DFT results

We ran r2SCAN+rVV10 on the Na-In-Sn compound Na2InSn [P-3m1] and found that its net magnetic moment is 0.00 μB/atom.
We ran r2SCAN+rVV10 on ScTeBr [Pmmn] and found that its mean electron effective mass is 1.24 m_e.
When Ca2NiRhH6 (calcium nickel rhodium hydride) [Fm-3m] is calculated with r2SCAN, the density is 4.52 g/cm³, the energy above competing phases is 8 meV/atom, the cohesive energy is 3.42 eV/atom and the states at Fermi level is 0.16 per eV per atom.
When the Mo-Cu-Al compound Mo2CuAl5 [P-4m2] is calculated with r2SCAN, the volume is 14.4 Å³/atom.
When ordered CuPSe0.5S0.5 [Cc] is calculated with r2SCAN, the volume is 18.2 Å³/atom.
We ran r2SCAN+rVV10 on vacancy-ordered double perovskite Cs2ZrBr6 [Fm-3m] and found that its net magnetic moment is 0.00 μB/atom.
We ran r2SCAN+rVV10 on RbCa2ScO4 (rubidium calcium scandium oxide) [Cmmm] and found that its formation energy is -3.07 eV/atom.
We ran HSE06 on HfSiO4 [I41/amd] and found that its calculated band gap is 7.28 eV. In experiments on HfSiO4 (amorphous), the band gap is 6.0 eV.
We ran r2SCAN+U on La2CuFeO6 (lanthanum copper iron oxide) [R-3] and found that its holes' least distance to the next band, among the states near their edge is 0.05 eV, its hole mass in the lightest direction is 0.54 mₑ, its hole mass in the heaviest direction is 0.66 mₑ and its holes' distance to the next band at their edge is 0.13 eV.
We ran HSE06+D3 on AlTeBr3Cl4 [P213] and found that its calculated least direct gap is 3.95 eV and its density is 3.01 g/cm³.
We ran r2SCAN+rVV10 on RbCd4Bi2As (rubidium cadmium bismuth arsenide) [R-3m] and found that its volume is 30.9 Å³/atom.
We ran PBEsol with the coupling to phonons on the K-Mg-Hg compound KMg2Hg2 [I4/mmm] and found that its Sommerfeld coefficient γ is 8.72 mJ/(mol K²).
When antifluorite Mg2Ge [Fm-3m] is calculated with HSE06, the calculated band gap is 0.52 eV. In experiments on Mg2Ge (Fm-3m), the band gap is 0.54 eV (antifluorite, 298 K, indirect).
When AgAuCl4 (silver gold chloride) [C2/c] is calculated with HSE06+D3, the calculated band gap is 1.95 eV.
We ran r2SCAN+rVV10 on orthorhombic PbO (remark: without LO-TO splitting) and found that its highest zone-center phonon frequency is 443 cm-1.
We ran r2SCAN on AuInO2 (gold indium oxide) [P63/mmc] and found that its volume is 14.8 Å³/atom.